Simulation summary

crystal; symmetry; system; method; remark; result
transition state for the gas-phase protolysis reaction GeCl3I + HI → GeCl2I2 + HCl; -; singlet PES; ωB97X-D3(BJ); -; "interatomic distance R(H-Cl) of the incipient bond 1.47 angstrom; Mayer bond order of the developing hydrogen–chlorine bond 0.56"
MoSSe/MoSSe bilayer whose lower layer has its S side up and upper layer its S side down (Se-Mo-S then S-Mo-Se from the bottom), sliding from AbA BcB to AbA CaC; -; biaxial strain ε = -4%, site order: bottom to top, uppercase = anion; LDA; not checked against measurements; "E_DW (shear wall, FK model) 1.202 eV/nm; energy per unit length of a tensile strain soliton (FK model) 1.899 eV/nm; FK-model width of a tensile domain boundary 6.33 nm"
indium gallium oxide (amorphous, 2 In per 1 Ga); -; "In atom (bonded to 5 O; 3.90 Å from the defect) at an O vacancy holding one H (charge -1; as H on metal; the missing O was bonded to 2 In and 2 Ga; nearest metals In at 1.9 Å, Ga at 2.1 Å, In at 2.2 Å, Ga at 2.3 Å and Ga at 3.4 Å)"; r²SCAN; "such values missed their lab check, which had only other elements; a learned potential made the glass; it may ionize in a larger cell; metals trap two of the electrons, and in HSE06 such forms are almost never as stable as charge +1; includes a lasting rearrangement of the glass"; "C_Q (e²qQ/h) of ¹¹⁵In -321 MHz; EFG tensor asymmetry 0.82"
otherwise H-saturated Si(111) surface; -; gain peak (mostly the Si-H stretch of SiH bonded to three Si) in the infrared difference spectrum (after less before, reacting groups only, field normal to the surface, 20 cm-1 line width) of the step BH3(g) → BH2* + H* (at two neighbouring top atoms (bare Si and bare Si)), cell area 1.2 nm²; r2SCAN+rVV10; "not checked against measurements; the product may have lower forms"; per-cell gain in infrared absorption intensity, given as that of one equally tall line 11 km/mol
reaction Rh(Me-amd)(CO)2* → Rh(CH3NC(CH3)NCH2)(CO)2* + H* on Rh(111) precovered with 1.9 Me-amd per nm²; -; 1.57 nm² cell, Me-amd: N,N'-dimethylacetamidinate; r2SCAN+rVV10//rev-vdW-DF2; "the same calculation in rev-vdW-DF2 missed its lab check on clean surfaces' barriers; the slab's lower magnetic state isn't used; it binds differently on the clean surface"; ΔE_TS relative to the clean surface (gas-phase reference for both) 0.24 eV
SiH3Cl* → SiH3* + Cl* on Si-terminated HfSi(210) (b < c < a); -; -; harmonic transition-state theory on optB88-vdW//rev-vdW-DF2; "the same calculation in rev-vdW-DF2 missed its lab check on barriers; it probably has a faster way to split"; "log10 of the forward rate constant in s⁻¹ at 200 °C 12.5; log10 of the forward rate constant in s⁻¹ at 300 °C 12.6; log10 of the forward rate constant in s⁻¹ at 400 °C 12.6; log10 of the backward rate constant in site⁻¹ s⁻¹ at 300 °C and unit coverages 7.9; log10 of the reactive sticking coefficient at 300 °C 0.0"
wurtzite AlN; P63mc; Mg on Al's site next to Zn on Al's site, charge -1, spin 1/2, about Cs symmetry, nucleus: N with 3 Al at 1.85 to 1.88 Å and 1 Zn at 1.99 Å, 3.2 Å from the atom with the most spin, mean of 2 alike; HSE06; -; "¹⁴N isotropic hyperfine coupling constant 4.01 MHz; ¹⁴N anisotropic hyperfine constant b (A∥ = a + 2b) 3.57 MHz; C_Q(¹⁴N) 0.96 MHz; asymmetry parameter of the electric-field-gradient (EFG) tensor 0.38; spin density integrated over the atom's Voronoi cell 0.066 electrons; PAW-sphere s spin population of the atom 0.002 electrons"
hydroxylated hexagonal La2O3(0001) (10.0 OH/nm²); -; "C atom (in C6H19N3OTa; bonded to 3 H and N; one of 6 alike) of the adsorbed product of the step O-Ta(NMe2)4* + H2O → O-Ta(NMe2)3(OH)* + HNMe2 (earlier: Ta(NMe2)5 binds at O-H and loses NMe2 as HNMe2), surface coverage 0.83 nm⁻²"; r2SCAN ΔSCF on r2SCAN+rVV10 geometries; "not checked against measurements; one of several forms of this termination; the surface is metastable, as it has a lower form; the product may have lower forms"; initial-state part of the C 1s shift (relative to C bonded to 3 H and N in gaseous Ta(NMe2)5) -0.72 eV
complex of one oxygen vacancy and 2 hydrogen atoms near the a-HfO2/a-SiO2 interface; -; at a depth of 5.5 Å in amorphous SiO2 from interface 1; TASK; "one site in one model; a metastable level in HSE06; the passivant doesn't stay bonded at the defect; its depth differs with its charge; the same calculation in HSE06 missed its lab check"; "E(+4/+3) − E_V, with E_V of amorphous HfO2 1.63 eV; E(+2/+1) − E_V, with E_V of amorphous HfO2 4.17 eV"
elementary step Al(CH3)2(ads) + CuCl(ads) → Al(CH3)2Cl(ads) + Cu(ads) on θ-CuAl2(101) (Al/Cu termination); -; -; harmonic transition-state theory on rev-vdW-DF2; "this method missed its lab check on barriers; the saddle is only one stage's, and another may be higher; DFT didn't follow the whole path"; "common logarithm of the rate constant of the forward reaction in s⁻¹ per site, at 200 °C and unit coverages 12.0; common logarithm of the rate constant of the forward reaction in s⁻¹ per site, at 300 °C and unit coverages 11.9; common logarithm of the rate constant of the forward reaction in s⁻¹ per site, at 400 °C and unit coverages 11.8; log10 of the backward rate constant in site⁻¹ s⁻¹ at 300 °C and unit coverages 10.4"
h-BN; -; carbon-hydrogen pair (C_N–H_i), at the measured lattice, charge 0, atom: B with 2 N at 1.44 Å and 1 C at 1.52 Å, 1.5 Å from the defect; PBEsol ΔSCF on r2SCAN geometries; such values missed their lab check, which had only other elements; B 1s core-level binding energy shift from the defect-free crystal -0.72 eV
Cl at the Mo(110)/bilayer graphene coincidence interface; -; one solute atom per 1.12 nm², matched at 16:22 surface cells, rotated by 6.2°, graphene strained by -0.1% and -2.6%; r2SCAN+rVV10; "the same calculation in r2SCAN missed its lab check; an idealized interface, with no sites tried inside the graphene; a lower, rearranged form isn't counted"; "Rice-Wang change in work of separation per solute atom, solute on the Mo fracture surface (negative if embrittling) -2.76 eV; Δ(2γ_int), solute on the Mo fracture surface -0.40 J/m2"